Task: estimate the DFT (r2SCAN) result for Na3Li3Fe2F12 (space group Ia-3d) (remark: the magnetic order is undecided).
Answer: net magnetic moment μ 0.00 μ_B/atom